Calculated properties

Crystal	Symmetry	Method	Result
Ce(SeO3)2	No. 14	r2SCAN meta-GGA	electron occupation of the 5d subshell per cerium atom 1.4; occupied Ce 5d band centre relative to the VBM -3.61 eV; electron occupation of the 4f subshell per cerium atom 0.9; occupied Ce 4f band centre relative to the VBM -1.52 eV; electron occupation of the 4p subshell per selenium atom 2.1; occupied Se 4p band centre relative to the VBM -4.67 eV
MgNi6Sn	P-6m2	r2SCAN meta-GGA	electron occupation of the 3d subshell per nickel atom 8.9; DOS-weighted average of E − E_F over occupied Ni 3d states -1.81 eV; electron occupation of the 5s subshell per tin atom 1.4; DOS-weighted average of E − E_F over occupied Sn 5s states -8.69 eV; electron occupation of the 5p subshell per tin atom 3.2; DOS-weighted average of E − E_F over occupied Sn 5p states -4.49 eV
HoBi2O4Cl	No. 123	r2SCAN meta-GGA	electron occupation of the 2p subshell per oxygen atom 5.0; occupied O 2p band centre relative to the VBM -2.31 eV; electron occupation of the 3p subshell per chlorine atom 5.6; occupied Cl 3p band centre relative to the VBM -2.01 eV
V2WRu	No. 123	r2SCAN meta-GGA	electron occupation of the 3d subshell per vanadium atom 3.8; DOS-weighted average of E − E_F over occupied V 3d states -2.40 eV; electron occupation of the 5d subshell per tungsten atom 5.1; DOS-weighted average of E − E_F over occupied W 5d states -2.67 eV; electron occupation of the 4d subshell per ruthenium atom 7.3; DOS-weighted average of E − E_F over occupied Ru 4d states -3.36 eV
ScMnRuSi2	I-4m2	r2SCAN meta-GGA	electron occupation of the 3d subshell per scandium atom 1.8; DOS-weighted average of E − E_F over occupied Sc 3d states -2.09 eV; electron occupation of the 3d subshell per manganese atom 5.7; DOS-weighted average of E − E_F over occupied Mn 3d states -2.73 eV; electron occupation of the 4d subshell per ruthenium atom 7.6; DOS-weighted average of E − E_F over occupied Ru 4d states -2.78 eV
Ba2GaSbS5	No. 62	r2SCAN+rVV10	electron occupation of the 5p subshell per barium atom 6.0; occupied Ba 5p band centre relative to the VBM -11.99 eV; electron occupation of the 4s subshell per gallium atom 1.0; occupied Ga 4s band centre relative to the VBM -7.72 eV; electron occupation of the 4p subshell per gallium atom 1.9; electron occupation of the 5s subshell per antimony atom 1.8
SmCdB5O10	No. 14	r2SCAN meta-GGA	electron occupation of the 5d subshell per samarium atom 1.1; occupied Sm 5d band centre relative to the VBM -2.93 eV; electron occupation of the 4d subshell per cadmium atom 9.9; occupied Cd 4d band centre relative to the VBM -5.89 eV; electron occupation of the 2p subshell per boron atom 1.1; occupied B 2p band centre relative to the VBM -5.23 eV
Pd4PtSn10	No. 166	r2SCAN meta-GGA	electron occupation of the 5p subshell per tin atom 2.5; DOS-weighted average of E − E_F over occupied Sn 5p states -3.70 eV